| Compound | Case | Method | Remark | Net Si growth per cycle (400 °C) [atoms/nm²] | Net Ti growth per cycle (400 °C) [atoms/nm²] |
|---|---|---|---|---|---|
| thermal ALD of TiSi2 on Si-terminated C54-TiSi2(111) from Ti(N(CH3)2)3Cp, then Si2Cl6, then H2 | doses: 10 Pa for 2 s then 100 Pa for 10 s then 100 Pa for 10 s, with 5 s purges | a mean-field microkinetic model on RPBE//rev-vdW-DF2 (worse than guessing on published processes) | this model missed its lab check; the model has no sink for the precursor's carbon, so any that stays limits growth; saturation is unsure, as dense layers rebuild the surface; no growth of TiSi2; that may be false, as this functional puts deposition too far uphill | 0.00 | 0.00 |